DFT results

| Crystal | System | Functional | Remark | Result |
|---|---|---|---|---|
| one Mg-for-Si substitution 1.4 Å deep in NiSi2(111) with Si termination | - | BEEF-vdW on rescaled rev-vdW-DF2 geometries | the same calculation in rev-vdW-DF2 missed its lab check on pure metals | E_sub (Mg replacing Si, solid Mg and Si as references) 0.29 eV; E_segr from a like site at 4.6 Å depth to this site (negative if exothermic) 0.61 eV |
| Br in place of one Co atom 1.9 Å below the Co/Si-terminated CoSi2(110) surface | - | rev-vdW-DF2 | this method missed its lab check on pure metals; metastable, as the impurity lies over 1 eV lower away from the site | energy to replace cobalt with bromine, using ferromagnetic solid cobalt and gas-phase HBr minus ½ H2 as reservoirs 3.51 eV; E_segr from a like site at 3.8 Å depth to this site (negative if exothermic) -0.52 eV |
| single boron solute atom on a substitutional site 4.6 Å below the (10-10) surface of ruthenium | - | rev-vdW-DF2 | this method missed its lab check on pure metals | substitution energy of B for Ru (B referenced to gas-phase BH3 minus 3/2 H2, Ru to solid Ru) 0.93 eV |
| Ta-site Hf in amorphous Ru50Ta50 | mean over sites | RPBE on r2SCAN geometries | not checked against measurements; a learned potential made the glass; only 2 sites gave a value | site-substitution energy against elemental bulk Hf and Ta -0.28 eV |
| Ti in place of one Nb atom 4.6 Å below the Nb(110) surface | - | RPBE on rescaled rev-vdW-DF2 geometries | the same calculation in rev-vdW-DF2 missed its lab check on pure metals | E_sub (Ti replacing Nb, solid Ti and Nb as references) 0.07 eV |
| Si-terminated tetragonal WSi2(112) with one W atom 5.1 Å below the surface replaced by I | - | rev-vdW-DF2 | this method missed its lab check on pure metals; metastable, as a structure with a displaced host atom lies lower | I_W defect formation energy with chemical potentials fixed by gas-phase HI minus ½ H2 for I and the elemental solid for W 6.95 eV |
| Sc-terminated ScSi(010) with one Si atom 5.4 Å below the surface replaced by Mo | axes c < a < b | BEEF-vdW on rescaled rev-vdW-DF2 geometries | the same calculation in rev-vdW-DF2 missed its lab check on pure metals | E_sub (Mo replacing Si, solid Mo and Si as references) 3.17 eV |
| single sulfur solute atom on a substitutional site 3.0 Å below the (100) surface of molybdenum | - | r2SCAN+rVV10 on rescaled rev-vdW-DF2 geometries | the same calculation in rev-vdW-DF2 missed its lab check on pure metals | E_sub (S from H2S(g) − H2(g), Mo to Mo(s)) 1.16 eV; E_segr from a like site at 4.6 Å depth to this site (negative if exothermic) -0.75 eV |
| Al in place of one Rh atom 4.3 Å below the Al/Rh-terminated RhAl(110) surface | - | BEEF-vdW on rescaled rev-vdW-DF2 geometries | the same calculation in rev-vdW-DF2 missed its lab check on pure metals; run without spin, though it may be magnetic | E_sub (Al replacing Rh, solid Al and Rh as references) 2.65 eV |
| Al-terminated RuAl(100) with one Ru atom 4.3 Å below the surface replaced by Pd | - | r2SCAN+rVV10 on rescaled rev-vdW-DF2 geometries | the same calculation in rev-vdW-DF2 missed its lab check on pure metals | E_sub (Pd replacing Ru, solid Pd and Ru as references) -1.01 eV |
| substitutional Sn at a top-layer Al site of the Al/Ni-terminated NiAl(110) surface | - | r2SCAN+rVV10 on rescaled rev-vdW-DF2 geometries | the same calculation in rev-vdW-DF2 missed its lab check on pure metals | formation energy of substitutional Sn on the Al site (relative to bulk solid α-Sn and Al) 0.05 eV; E_segr from a like site at 4.2 Å depth to this site (negative if exothermic) -1.64 eV |
| N in place of one Si atom in the top plane of the Ni/Si-terminated NiSi(111) surface | axes b < a < c, N relaxes off the site | BEEF-vdW on rescaled rev-vdW-DF2 geometries | the same calculation in rev-vdW-DF2 missed its lab check on pure metals | substitution energy of N for Si (N referenced to gas-phase NH3 minus 3/2 H2, Si to solid Si) 1.27 eV; E_segr from a like site at 4.9 Å depth to this site (negative if exothermic) -2.51 eV |
| one Mg-for-Si substitution 3.1 Å deep in PtSi(011) with Si termination | axes b < a < c | BEEF-vdW on rescaled rev-vdW-DF2 geometries | the same calculation in rev-vdW-DF2 missed its lab check on pure metals | E_sub (Mg replacing Si, solid Mg and Si as references) -0.60 eV; E_segr from a like site at 5.1 Å depth to this site (negative if exothermic) -0.13 eV |
| Ta-site Ga in amorphous Ta36Si14N50 | mean over sites | RPBE on r2SCAN geometries | not checked against measurements; a learned potential made the glass; only 1 site gave a value | site-substitution energy against elemental bulk Ga and Ta 1.33 eV |
| Zn substituting for one W atom in the first layer of the W(100) surface | - | rev-vdW-DF2 | this method missed its lab check on pure metals; a whole plane shifted sideways, so it may depend on the slab's size | E_sub (Zn replacing W, solid Zn and W as references) -1.01 eV; E_segr from a like site at 4.6 Å depth to this site (negative if exothermic) -2.44 eV |
| Hf on Ti's site in amorphous Ti42C17N41 | mean over sites | PBEsol on r2SCAN geometries | not checked against measurements; a learned potential made the glass | site-substitution energy against elemental bulk Hf and Ti 0.19 eV |
| Ta in place of one Si atom 0.4 Å below the Si-terminated NbSi2(10-12) surface | - | rev-vdW-DF2 | this method missed its lab check on pure metals | E_sub (Ta replacing Si, solid Ta and Si as references) 2.04 eV; E_segr from a like site at 4.1 Å depth to this site (negative if exothermic) 0.23 eV |
| substitutional Sb at a top-layer Al site of the Al/Co-terminated CoAl(110) surface | - | rev-vdW-DF2 | this method missed its lab check on pure metals | substitution energy of Sb for Al (Sb referenced to gas-phase SbH3 minus 3/2 H2, Al to solid Al) -1.76 eV; E_segr from a like site at 4.1 Å depth to this site (negative if exothermic) -2.42 eV |
| Ru in place of one Al atom in the top plane of the Al/Sc-terminated Al3Sc(111) surface | Ru relaxes off the site | r2SCAN+rVV10 on rescaled rev-vdW-DF2 geometries | the same calculation in rev-vdW-DF2 missed its lab check on pure metals | E_sub (Ru replacing Al, solid Ru and Al as references) 0.12 eV; E_segr from a like site at 4.9 Å depth to this site (negative if exothermic) 0.26 eV |
| substitutional Mg at the Al site 2.7 Å below the Al-terminated γ-TiAl(110) surface | indices of the four-atom cell | BEEF-vdW on rescaled rev-vdW-DF2 geometries | the same calculation in rev-vdW-DF2 missed its lab check on pure metals | E_sub (Mg replacing Al, solid Mg and Al as references) 1.31 eV; E_segr from a like site at 5.5 Å depth to this site (negative if exothermic) -0.06 eV |
| O in place of one Ti atom 5.1 Å below the Si/Ti-terminated TiSi(210) surface | axes b < c < a, O relaxes off the site | r2SCAN+rVV10 on rescaled rev-vdW-DF2 geometries | the same calculation in rev-vdW-DF2 missed its lab check on pure metals | E_sub (O from H2O(g) − H2(g), Ti to Ti(s)) 3.54 eV |
| Zr substituting for one Al atom at a depth of 4.4 Å in Al/Ir-terminated IrAl(110) | - | rev-vdW-DF2 | this method missed its lab check on pure metals | E_sub (Zr replacing Al, solid Zr and Al as references) 0.63 eV |
| N in place of one Al atom 5.3 Å below the Al-terminated Al3Ta(110) surface | N relaxes off the site | RPBE on rescaled rev-vdW-DF2 geometries | the same calculation in rev-vdW-DF2 missed its lab check on pure metals | substitution energy of N for Al (N referenced to gas-phase NH3 minus 3/2 H2, Al to solid Al) 2.75 eV |
| single indium solute atom on a substitutional site 3.7 Å below the (110) surface of copper | - | BEEF-vdW on rescaled rev-vdW-DF2 geometries | the same calculation in rev-vdW-DF2 missed its lab check on pure metals | substitution energy of In for Cu (In referenced to gas-phase InH3 minus 3/2 H2, Cu to solid Cu) -1.63 eV |
| Al-terminated θ-CuAl2(001) with one Cu atom 3.5 Å below the surface replaced by Ir | - | BEEF-vdW on rescaled rev-vdW-DF2 geometries | the same calculation in rev-vdW-DF2 missed its lab check on pure metals | E_sub (Ir replacing Cu, solid Ir and Cu as references) -1.73 eV |
| Ir on Nb's site in amorphous NbN | mean over sites | PBEsol on r2SCAN geometries | not checked against measurements; a learned potential made the glass | site-substitution energy against elemental bulk Ir and Nb 2.86 eV |
| Ti in place of one Si atom in the top plane of the Si-terminated Mo3Si(110) surface | - | rev-vdW-DF2 | this method missed its lab check on pure metals | E_sub (Ti replacing Si, solid Ti and Si as references) 1.50 eV; E_segr from a like site at 3.2 Å depth to this site (negative if exothermic) 0.50 eV |
| O in place of one Co atom in the top plane of the ferromagnetic Co(0001) surface | O relaxes off the site | RPBE on rescaled rev-vdW-DF2 geometries | the same calculation in rev-vdW-DF2 missed its lab check on pure metals; metastable, as the impurity lies lower away from the site | substitutional incorporation energy of O from H2O gas, with H2 released and the displaced Co placed in ferromagnetic solid Co 1.45 eV; E_segr from a like site at 4.0 Å depth to this site (negative if exothermic) -1.93 eV |
| Ru-site Ir in amorphous Ru70Ta30 | mean over sites | r²SCAN | not checked against measurements; a learned potential made the glass | site-substitution energy against elemental bulk Ir and Ru -0.44 eV |
| W in place of one Mo atom 1.2 Å below the Si-terminated hexagonal MoSi2(10-11) surface | - | BEEF-vdW on rescaled rev-vdW-DF2 geometries | the same calculation in rev-vdW-DF2 missed its lab check on pure metals | E_sub (W replacing Mo, solid W and Mo as references) 0.49 eV; E_segr from a like site at 4.6 Å depth to this site (negative if exothermic) -0.02 eV |
| ferromagnetic Ni(100) slab with one O-for-Ni substitution 1.7 Å below the surface | O relaxes off the site | BEEF-vdW on rescaled rev-vdW-DF2 geometries | the same calculation in rev-vdW-DF2 missed its lab check on pure metals | substitutional incorporation energy of O from H2O gas, with H2 released and the displaced Ni placed in ferromagnetic solid Ni 0.73 eV; E_segr from a like site at 5.2 Å depth to this site (negative if exothermic) -2.30 eV |
| single sulfur solute atom on a substitutional site 4.6 Å below the (110) surface of tantalum | - | RPBE on rescaled rev-vdW-DF2 geometries | the same calculation in rev-vdW-DF2 missed its lab check on pure metals | E_sub (S from H2S(g) − H2(g), Ta to Ta(s)) 0.68 eV |